compound  case  method  remark  CBM depth below vacuum [eV]
Bi2Te3 (dibismuth tritelluride)  free-standing 2D crystal  r²SCAN+D3(BJ)  -  4.32
Bi2SeTe2  free-standing 2D crystal  BLYP  -  4.52
AgBiCl4  free-standing 2D crystal, +1% uniaxial strain along a shortest lattice vector  PBE  -  4.88
BrO3  free-standing 2D crystal  r²SCAN+D3(BJ)  -  7.21
Hf2S6Ti  free-standing 2D crystal, -1.5% biaxial strain in its plane  PBEsol  -  5.60
InS (indium(II) sulfide)  free-standing 2D crystal  rSCAN  -  3.70
AsScSe2Te  free-standing 2D crystal  r²SCAN  doubtful  4.29
TiBr3 (titanium(III) bromide)  free-standing 2D crystal, +1.5% biaxial strain in its plane  MS2  -  4.72
GeSe (germanium(II) selenide)  free-standing 2D crystal, +1.5% uniaxial strain along a shortest lattice vector  PBE  -  3.48
Mo4SSe7  free-standing 2D crystal  r²SCAN  doubtful  4.01
WTe2 (tungsten(IV) telluride)  free-standing 2D crystal  HSE06  -  3.49
PbBi2Te4  sheet  vdW-DF2  -  4.81
PtS6TiZr  free-standing 2D crystal, on the lattice of HfZrTiS6  PBEsol  -  5.40
S5SeSnW2  free-standing 2D crystal  LDA  doubtful  5.58
HfS2 (hafnium(IV) sulfide)  free-standing 2D crystal, +1% uniaxial strain along a shortest lattice vector  HSEsol  -  4.95
As2Se3 (arsenic(III) selenide)  free-standing 2D crystal, -2.4% uniaxial strain along a shortest lattice vector  LDA  -  4.28